DFT results

crystal & space group & system & method & remark & result \\
\hline
gaseous Co(SiCl3)(CO) & - & name: carbonyl(trichlorosilyl)cobalt & B2GP-PLYP-D3(BJ)//ωB97X-D3(BJ) & not checked against measurements; an electronic state is unsure & vertical electron affinity (VEA) 1.15 eV \\
formation of [Ni(C$_3$H$_2$O$_4$)$_2$(H$_2$O)$_2$]²⁻ from [Ni(C$_3$H$_2$O$_4$)(H$_2$O)$_4$] and C$_3$H$_2$O$_4$²⁻ with release of 2 H$_2$O in aqueous solution & - & ligand, in any protonation state: malonate & r2SCAN-D4/SMD//B3LYP-D4 with 12 explicit outer waters & the same calculation in ωB97M-V/SMD missed its lab check; the method's mean absolute error on like measurements is 1.9 log units & log₁₀ K$_{bind}$ (25 °C) 2.7 \\
perovskite CaTiO3 with 7 Hf for Ti in 8 formula units & - & one quasi-random cell, stress-free & GGA-PBEsol & not checked against measurements & formation energy relative to 0.125 perovskite CaTiO$_3$ + 0.875 perovskite CaHfO$_3$ 34.5 meV per formula unit \\
SiH$_2$I$_2$–NiSi(010) adsorption system (nickel/silicon surface termination, Miller indices in the b < a < c setting) & - & - & rev-vdW-DF2 & some starts fell apart, so it may be short-lived & zero-point energy change on adsorption (ΔZPE) -0.04 eV; net adsorbate charge (Bader partitioning of the electron density) -0.11 e; work function shift on adsorption at 1 adsorbate per 1.16 nm² -0.16 eV; maximum harmonic vibrational wavenumber of the adsorbate 1501 1/cm \\
low quartz (SiO$_2$) & - & point defect Se$_\text{O}$, charge +1, spin 1/2, about C1 symmetry, nucleus: O with 2 Si at 1.62 to 1.63 Å, 3.25 Å from the atom with the most spin & HSE & - & Fermi contact hyperfine coupling a$_{iso}$ of ¹⁷O -9.87 MHz; uniaxial hyperfine constant b of the oxygen-17 nucleus (A∥ = a + 2b) -2.74 MHz; ¹⁷O quadrupolar coupling constant C$_Q$ -5.27 MHz; asymmetry parameter η 0.39; spin density integrated over the atom's Voronoi cell 0.023 electrons; PAW-sphere s spin population of the atom 0.001 electrons \\
the gas-phase dissociative ionization e⁻ + Hf(OEt)3 → Hf(OEt)2⁺ + OEt + 2 e⁻ & - & - & PBE0-D3(BJ)//ωB97X-D3(BJ) & not checked against measurements; a structure keeps a stray imaginary mode & 0 K thermochemical threshold energy 10.73 eV \\
reaction of H$_2$O$_2$ with WO$_2$(OH)–OWO$_2$OH (model compound for WO$_3$) in water that cleaves the W–O linkage but not the reagent's O–O bond & - & 3 added explicit waters, c(etchant) = 1 mol/L, via initial addition of the new group to the metal & ωB97M-V/SMD//B3LYP-D4 & this method missed its lab check; includes the metal's uptake of water; the metal may hold too few waters; forms with a further bridge, which can be much lower, were left out & Gibbs free energy of association of the separated reactants into the reactant complex at 25 °C -30.7 kJ/mol; relative Gibbs energy of TS1 (W-O formation, 25 °C, separated reactants taken as zero) -0.8 kJ/mol; Gibbs free energy of the first intermediate (bond intact, new non-water ligand on the metal) relative to the separated reactants at 25 °C -22.8 kJ/mol; TS2 free energy referenced to the free reactants (H-transfer step, T = 25 °C) 18.4 kJ/mol; relative Gibbs energy ΔG of INT2 (bond uncleaved, incoming non-water group bound to the metal, 25 °C, separated reactants as zero) 8.7 kJ/mol; TS3 free energy vs. free reactants (W-O bond rupture, 25 °C) 35.6 kJ/mol \\
gaseous CHCl3 & - & name: trichloromethane & ωB97M-V//ωB97X-D3(BJ) & - & chlorine 3p content of the orbital containing the added electron in the fragmented negative ion 78 %; carbon 2p content of the orbital containing the added electron in the fragmented negative ion 19 %; √⟨r²⟩ for the orbital holding the added electron in the fragmented anion 2.1 Å \\
a-Al$_2$O$_3$/a-InGaZn$_4$O$_7$ interface with a nearby oxygen vacancy & - & z = 5.1 Å into a-Al$_2$O$_3$ (z = 0 at interface 2), bonding neighbors: 3 Al & HSE & one site in one model; a lower structure may be missing; this method missed its lab check & U_eff (q = +1) -1.06 eV \\
the reaction CH2CHNH* → CH2CHN* + H* on Al/Ni-terminated NiAl(110) & - & - & r2SCAN+rVV10//rev-vdW-DF2 & the same calculation in rev-vdW-DF2 missed its lab check & forward barrier E$_a$,fwd, referenced to the adsorbed reactant 1.29 eV \\
gas-phase protolysis Rh(acac)3 + CH3OH → Rh(CH3O)(acac)2 + Hacac & - & Hacac: acetylacetone (enol), acac: acetylacetonate & transition-state theory with Eckart tunneling on ωB97M-V//ωB97X-D3(BJ) & this method missed its lab check on rates; in ωB97M-V at 300 °C it's limited by the products' separation, so only an upper bound; a second search found a slower path, over a saddle & log10 k at 100 °C (high-pressure limit, k in cm³ molecule⁻¹ s⁻¹) -28.0; log10 k at 200 °C (high-pressure limit, k in cm³ molecule⁻¹ s⁻¹) -23.5; log10 k at 300 °C (high-pressure limit, k in cm³ molecule⁻¹ s⁻¹) -20.8; log10 k at 400 °C (high-pressure limit, k in cm³ molecule⁻¹ s⁻¹) -19.4 \\
Ru & P6$_3$/mmc, No. 194 & impurity-diffusion jump of one titanium atom into a neighboring ruthenium vacancy, jump vector (1, 1, 0) in fractional coordinates, jump length 2.7 Å & GGA-PBEsol & not checked against measurements & migration energy E$_m$ 1.06 eV \\